Simulation summary

Pd<sub>15</sub>GaBi<sub>4</sub> [#123]; r2SCAN; plasma frequency: 3.18 eV; rms Fermi velocity: 3.21 ×10⁵ m/s; resistivity times mean free path: 18.2 ×10⁻¹⁶ Ω m²; lowest plasma frequency: 2.40 eV; highest plasma frequency: 3.51 eV; resistivity times mean free path along best axis: 14.9 ×10⁻¹⁶ Ω m²
Y2Ag3Ga [Pmm2]; r2SCAN; plasma frequency: 4.04 eV; rms Fermi velocity: 5.19 ×10⁵ m/s; resistivity times mean free path: 17.1 ×10⁻¹⁶ Ω m²; lowest plasma frequency: 3.65 eV; highest plasma frequency: 4.68 eV; resistivity times mean free path along best axis: 13.4 ×10⁻¹⁶ Ω m²
La<sub>6</sub>Ir<sub>3</sub>Au<sub>2</sub> [#12]; r2SCAN; plasma frequency: 2.24 eV; rms Fermi velocity: 3.34 ×10⁵ m/s; resistivity times mean free path: 35.2 ×10⁻¹⁶ Ω m²; lowest plasma frequency: 1.96 eV; highest plasma frequency: 2.42 eV; resistivity times mean free path along best axis: 29.0 ×10⁻¹⁶ Ω m²
Ni<sub>4</sub>Rh<sub>7</sub>Ir [#2]; r2SCAN; plasma frequency: 4.63 eV; rms Fermi velocity: 2.95 ×10⁵ m/s; resistivity times mean free path: 7.67 ×10⁻¹⁶ Ω m²; lowest plasma frequency: 4.23 eV; highest plasma frequency: 5.12 eV; resistivity times mean free path along best axis: 6.54 ×10⁻¹⁶ Ω m²